Calculated properties

Crystal & Space group & Case & Theory & Remark & Result \\
\hline
CsLa$_{2}$CuSe$_{4}$ & Cmcm, #63 & neutral cesium-site vacancy, vs. pure elements, 32 atoms/cell & MACE-MPA-0 (machine-learned potential) & - & defect formation energy 2.37 eV \\
Pd$_{5}$Sn$_{2}$ & C2/c, #15 & bismuth incorporated on the tin sublattice, substituted fraction x = 1/8 & r²SCAN-L & - & DOS within ~0.4 eV of E$_{F}$ 0.403 states/eV per atom \\
K$_{4}$Li$_{2}$AlGaP$_{4}$ & I222, #23 & - & PET-OMAD-S (machine-learned potential) & - & transverse acoustic velocity v$_{T}$ in polycrystalline form 2.919 km/s; Debye temperature from elastic constants 340.1 K \\
Pd3CuSe6 & R3 & Ni substituting for Pd (site 1 of 3), 1 in 12 & HSE06 hybrid DFT & - & DOS within ~0.4 eV of E$_{F}$ 0.314 states/eV per atom \\
Mo$_{5}$Ag & C2/m, #12 & (100) face, d$_{slab}$ = 7.7 Å & HSE06 hybrid DFT & - & work function 3.86 eV \\
MoReS$_{3}$Se & Cm, #8 & free-standing 2D crystal, 3 layers thick & r²SCAN+D3(BJ) & doubtful & work function 4.27 eV \\
NiS$_{6}$F$_{2}$ & C2/m, #12 & free-standing 2D crystal, 1L & rVV10 & not the ground state & ΔH$_{f}$ -0.47 eV atom⁻¹ \\
Sc$_{2}$SbBi & R$\bar{3}$m, #166 & neutral scandium-site vacancy, supercell of 28 atoms & r2SCAN meta-GGA & - & average outward relaxation of the first-neighbor shell around the defect -0.034 Å; largest atomic shift in the host crystal 0.068 Å \\
Hf$_{8}$Ni$_{4}$AsP$_{3}$ & Cm, #8 & - & MACE-MPA-0 (machine-learned potential) & - & transverse acoustic velocity v$_{T}$ in polycrystalline form 2.580 km/s; Debye temperature from elastic constants 337.1 K \\
BeZnS2 & Cm & (11-20) surface, 3.6 Å film & CHGNet 0.3.0+D3(BJ) (machine-learned potential) & - & surface energy per unit area 0.53 J m-2 \\
Ga$_{2}$SSe$_{2}$ & Cm, #8 & (010) face, d$_{slab}$ = 9.4 Å & DFT (PBEsol) & - & calculated electronic band gap 1.62 eV \\
Li$_{2}$PbF$_{6}$ & P$\bar{3}$1m, #162 & (11$\bar{2}$0) face, d$_{slab}$ = 10.1 Å & vdW-DF3-opt2 & - & EA 7.44 eV \\
6H-BaRuO$_{3}$ & - & rubidium incorporated on the barium sublattice (site 1 of 2), substituted fraction x = 1/6 & optPBE-vdW & - & DOS within ~0.4 eV of E$_{F}$ 0.710 states/eV per atom \\
alpha-cristobalite BeF$_{2}$ & P4$_{1}$2$_{1}$2, #92 & neutral fluorine self-interstitial, Be-rich case, periodic cell with 48 atoms & DFT (PBEsol) & - & defect formation energy 6.44 eV \\
MgPt2Al & P4/mmm & (110) surface, 8.2 Å film & optB88-vdW & doubtful: it includes the strain energy of another functional's geometry & surface energy per unit area 1.54 J m-2 \\
intermetallic Mg6IrBi2 & No. 157 & - & r2SCAN meta-GGA & - & DOS within ~0.4 eV of E$_{F}$ 0.359 states/eV per atom \\